Computed values

Compound & Symmetry & Method & Result \\
\hline
CGaNbV & P6$_3$mc, no. 186 & r2SCAN & nearest-neighbour V–C distance 2.03 Å; nearest-neighbour Nb–C distance 2.18 Å; nearest-neighbour V–Ga distance 2.70 Å \\
MgPSn & C2/m, no. 12 & r2SCAN+rVV10 & nearest-neighbour Sn–P distance 2.51 Å; nearest-neighbour Mg–P distance 2.59 Å \\
PtYZn & P$\bar{6}$2m, no. 189 & r2SCAN & nearest-neighbour Pt–Zn distance 2.64 Å; nearest-neighbour Y–Pt distance 2.93 Å \\
GeS$_3$Te$_2$Y$_6$ & C2/m, no. 12 & r2SCAN & nearest-neighbour Y–S distance 2.75 Å; nearest-neighbour Y–Ge distance 2.86 Å; nearest-neighbour Y–Te distance 3.08 Å \\
CuO$_{14}$P$_4$Sc$_2$ & P2$_1$/c, no. 14 & r2SCAN+U & nearest-neighbour P–O distance 1.50 Å; nearest-neighbour Cu–O distance 1.93 Å; nearest-neighbour Sc–O distance 2.02 Å \\
Hf$_2$Pd$_9$Zr & P4/mmm, no. 123 & r2SCAN & nearest-neighbour Hf–Pd distance 2.81 Å; Pd–Pd nearest-neighbor distance 2.81 Å; nearest-neighbour Zr–Pd distance 2.82 Å \\
EuScIn6 & P4/mmm & r2SCAN & In–In nearest-neighbor distance 3.18 Å; nearest-neighbour Sc–In distance 3.18 Å; nearest-neighbour Eu–In distance 3.25 Å \\
As$_4$HfNi$_3$PdTi$_2$ & Pm, no. 6 & r2SCAN & nearest-neighbour Ni–As distance 2.30 Å; nearest-neighbour Pd–As distance 2.51 Å; nearest-neighbour Ti–As distance 2.55 Å; nearest-neighbour Hf–As distance 2.71 Å \\